Simulation summary

Cu5Si2 (No. 185) was studied in r2SCAN meta-GGA, where its D_calc equals 7.34 g/cm³, its formation energy with respect to competing phases equals 49 meV/atom, its cohesive energy equals 4.14 eV per atom and its DOS at the Fermi level equals 0.29 per eV per atom.

Within r2SCAN+rVV10, Cu3NbTe4 (No. 111) is found to have a D_calc of 6.26 g/cm³, a formation energy with respect to competing phases of 171 meV/atom and a cohesive energy of 3.80 eV per atom.

ScSi2O6 (No. 140) was studied in r2SCAN meta-GGA, where its D_calc equals 3.55 g/cm³, its formation energy with respect to competing phases equals 331 meV/atom and its cohesive energy equals 6.16 eV per atom.

Ba3RuP3 (No. 129) was studied in r2SCAN meta-GGA, where its D_calc equals 4.58 g/cm³, its formation energy with respect to competing phases equals 315 meV/atom and its cohesive energy equals 4.11 eV per atom.

Within r2SCAN meta-GGA, Zn3Hf4N4 (P3m1) (no spin) is found to have a D_calc of 10.78 g/cm³, a cohesive energy of 5.58 eV per atom and a DOS at the Fermi level of 0.21 per eV per atom.

Ni2B (No. 180) was studied in r2SCAN meta-GGA, where its D_calc equals 8.32 g/cm³, its formation energy with respect to competing phases equals 27 meV/atom, its cohesive energy equals 5.43 eV per atom and its DOS at the Fermi level equals 0.65 per eV per atom. Experiment gives Ni2B (I4/mcm) a density of 7.9 g/cm³ (298 K).

TiWSn4 (No. 22) was studied in r2SCAN meta-GGA, where its D_calc equals 9.18 g/cm³, its cohesive energy equals 4.27 eV per atom and its DOS at the Fermi level equals 0.557 per eV per atom.

Zn3In2O4 (No. 166) was studied in r2SCAN meta-GGA, where its D_calc equals 6.32 g/cm³, its formation energy with respect to competing phases equals 20 meV/atom, its cohesive energy equals 3.70 eV per atom and its DOS at the Fermi level equals 0.07 per eV per atom.

Within r2SCAN+U, Pt2CrTiO6 (No. 6) is found to have a D_calc of 8.99 g/cm³, a formation energy with respect to competing phases of 110 meV/atom and a DOS at the Fermi level of 0.03 per eV per atom.

Within r2SCAN meta-GGA, RuCu3Si3 (P-1) is found to have a D_calc of 6.96 g/cm³, a formation energy with respect to competing phases of 87 meV/atom and a DOS at the Fermi level of 0.18 per eV per atom.

Within r2SCAN meta-GGA, Mg3SiO4F2 (No. 62) is found to have a D_calc of 3.21 g/cm³, a formation energy with respect to competing phases of -5 meV/atom and a cohesive energy of 5.61 eV per atom. Measurements on it find a density of 3.194 g/cm³ (norbergite, 298 K, X-ray diffraction).

WIr3Si4 (No. 11) was studied in r2SCAN meta-GGA, where its D_calc equals 12.80 g/cm³, its formation energy with respect to competing phases equals 39 meV/atom, its cohesive energy equals 6.58 eV per atom and its DOS at the Fermi level equals 0.36 per eV per atom.

Within r2SCAN meta-GGA, HfSi6 (Immm) is found to have a D_calc of 5.08 g/cm³, a formation energy with respect to competing phases of 321 meV/atom, a cohesive energy of 4.83 eV per atom and a DOS at the Fermi level of 0.47 per eV per atom.

NaCl-type SrSe (ISPIN = 1) was studied in r2SCAN meta-GGA, where its D_calc equals 4.48 g/cm³ and its cohesive energy equals 4.54 eV per atom. In the lab, SrSe (Fm-3m) shows a density of 4.54 g/cm³ and a cohesive energy of 776 kJ/mol (heats of formation).

BaAu (No. 225) was studied in r2SCAN meta-GGA, where its D_calc equals 7.54 g/cm³, its cohesive energy equals 3.49 eV per atom and its DOS at the Fermi level equals 0.637 per eV per atom.

TiTaCr (C2) was studied in r2SCAN meta-GGA, where its D_calc equals 10.09 g/cm³, its formation energy with respect to competing phases equals 57 meV/atom, its cohesive energy equals 5.32 eV per atom and its DOS at the Fermi level equals 0.61 per eV per atom.

CsCl-type ScPt was studied in r2SCAN meta-GGA, where its D_calc equals 11.25 g/cm³, its formation energy with respect to competing phases equals 15 meV/atom, its cohesive energy equals 6.15 eV per atom and its DOS at the Fermi level equals 0.54 per eV per atom.

Nb3S4 (P63/m) was studied in r2SCAN+rVV10, where its D_calc equals 5.01 g/cm³, its formation energy with respect to competing phases equals -10 meV/atom, its cohesive energy equals 5.97 eV per atom and its DOS at the Fermi level equals 0.46 per eV per atom.

Within r2SCAN meta-GGA, LaCu2Au4 (No. 62) is found to have a D_calc of 13.54 g/cm³, a formation energy with respect to competing phases of 27 meV/atom, a cohesive energy of 4.08 eV per atom and a DOS at the Fermi level of 0.40 per eV per atom.

Within r2SCAN meta-GGA, Zn3AlCrN4 (No. 10) is found to have a D_calc of 5.71 g/cm³, a formation energy with respect to competing phases of 97 meV/atom and a cohesive energy of 3.90 eV per atom.

Within r2SCAN+U, CoRuO2(BO3) (P212121) is found to have a D_calc of 5.30 g/cm³ and a formation energy with respect to competing phases of 57 meV/atom.

Sn2GeAs4 (No. 7) was studied in r2SCAN+rVV10, where its D_calc equals 5.56 g/cm³, its formation energy with respect to competing phases equals 49 meV/atom and its cohesive energy equals 3.35 eV per atom.

In2Ge3N4 (P21/m) was studied in r2SCAN meta-GGA, where its D_calc equals 5.77 g/cm³, its formation energy with respect to competing phases equals 134 meV/atom, its cohesive energy equals 3.95 eV per atom and its DOS at the Fermi level equals 0.09 per eV per atom.

Within r2SCAN+rVV10, BiZn2RhO5 (No. 8) is found to have a D_calc of 8.03 g/cm³, a formation energy with respect to competing phases of 55 meV/atom and a cohesive energy of 4.22 eV per atom.

Sr2VO4F (No. 14) was studied in r2SCAN meta-GGA, where its D_calc equals 4.06 g/cm³, its formation energy with respect to competing phases equals 20 meV/atom and its cohesive energy equals 5.90 eV per atom.

Within r2SCAN meta-GGA, Ti3GaO (Cmcm) is found to have a D_calc of 5.67 g/cm³, a formation energy with respect to competing phases of -21 meV/atom, a cohesive energy of 5.40 eV per atom and a DOS at the Fermi level of 0.65 per eV per atom.

Mg3TiSe5 (P21/m) was studied in r2SCAN+rVV10, where its D_calc equals 4.45 g/cm³, its formation energy with respect to competing phases equals 45 meV/atom, its cohesive energy equals 4.02 eV per atom and its DOS at the Fermi level equals 0.07 per eV per atom.

Within r2SCAN+rVV10, Bi2SO5 (No. 5) is found to have a D_calc of 7.74 g/cm³, a formation energy with respect to competing phases of 26 meV/atom and a cohesive energy of 4.26 eV per atom.

Within r2SCAN meta-GGA, Mg5B4 (No. 187) is found to have a D_calc of 2.22 g/cm³, a formation energy with respect to competing phases of 6 meV/atom, a cohesive energy of 3.82 eV per atom and a DOS at the Fermi level of 0.26 per eV per atom.

Within r2SCAN+rVV10, LaSc2NbS6 (No. 2) is found to have a D_calc of 4.00 g/cm³, a formation energy with respect to competing phases of 74 meV/atom and a cohesive energy of 5.83 eV per atom.

Within r2SCAN meta-GGA, Al3Sn2F17 (R-3m) is found to have a D_calc of 3.66 g/cm³ and a cohesive energy of 4.72 eV per atom.

AlB3C3 (No. 167) was studied in r2SCAN meta-GGA, where its D_calc equals 2.57 g/cm³, its formation energy with respect to competing phases equals 106 meV/atom and its cohesive energy equals 6.46 eV per atom.